First-principles data

Q: What does hybrid DFT (HSE06) give for a neutral P interstitial in Al8NP7 [P-4m2] (64-atom cell, from the pure elements) (remark: doubtful: it includes the strain energy of another functional's geometry)?
A: The formation energy is 3.40 eV.

Q: What does DFT (LDA) give for a (11-20) slab of InGa4NAs4 [R3m, #160] (3.9 Å slab)?
A: The ionisation energy is 5.45 eV.

Q: What does DFT-PBEsol give for Mg2CdHgTeSe3 [P1, #1]?
A: The atomic volume is 28.8 Å3/atom.

Q: What does hybrid DFT (HSE06) give for a neutral Ir-on-Te antisite in Zr6IrTe2 [P31m] (27-atom cell, from the pure elements) (remark: doubtful: it includes the strain energy of another functional's geometry)?
A: The formation energy is 1.14 eV.